{"compound": "IGZO", "space_group": "No. 10", "system": "S-for-O substitution, with its cations ordered, on the O site with 2 Ga + 2 Zn neighbours at a mean 1.99 Å, net spin 1 μB at charge +3 and 0 μB at charge +2, in a metastable form at charge +3", "method": "HISS", "remark": "one charge is never the lowest (negative U); an unsure charge correction; such values missed their lab check", "vertical emission energy if radiative (electron capture at charge +3) [eV]": 2.37, "vertical photoionization energy (hole release from charge +3) [eV]": 1.68}
{"compound": "bare (0001) face of ruthenium", "system": "reaction Ru(chd)(CO)3 → Ru(chd)(CO)2* + CO* (Ru(chd)(CO)3 = tricarbonyl(1,3-cyclohexadiene)ruthenium) at a full inhibitor layer of bis(dimethylamino)dimethylsilane (bound by SiMe2(NMe2)2 → SiC6H17N2* + ½ H2; 1.9 per nm²), 1.57 nm² cell, gas at 10 Pa", "method": "transition-state theory on optB88-vdW//r²SCAN+rVV10", "remark": "not checked against measurements; from a constrained structure, not a true saddle; the inhibitors move aside, over an unknown barrier; the rate leaves out the wait in a deeper state, so may be far too fast; the top may be a constrained point on the way into the layer; with estimated vibrations", "log10 of the net rate per site in s⁻¹, ignoring competing reactions (150 °C)": -5.6, "log10 of the net rate per site in s⁻¹, ignoring competing reactions (250 °C)": -4.9, "log10 of the net rate per site in s⁻¹, ignoring competing reactions (350 °C)": -4.5}
{"compound": "aqueous cleavage of the Si-O bond of SiF3-OAs(OH)2 (a cluster model of arsenic-doped oxide) by acid hydrolysis with H3O⁺", "system": "3 further explicit waters, etchant at 1 mol/L, associative path", "method": "ωB97M-V/C-PCM//B3LYP-D4", "remark": "this method missed its lab check; probably too high, as the hydronium must stay beside the bond", "Gibbs energy barrier at 25 °C (largest rise from the reactants or any minimum reached first) [kJ/mol]": 73.3, "log10 of the Eyring rate per bond in s⁻¹ (25 °C, 1 mol/L of etchant)": 0.0}
{"compound": "Mo(CH3NCH2)(N(CH3)2)3 adsorbed on Mo(110)", "method": "rev-vdW-DF2", "net Bader charge on the adsorbate [e]": -1.25, "work function change on adsorption (one adsorbate per 1.75 nm²) [eV]": -1.19, "highest harmonic wavenumber of the adsorbate [cm-1]": 3065}